Simulation summary

According to WC, Mg2LaCdP3 (P63/mmc) has a calculated bandgap energy of 0.4 eV.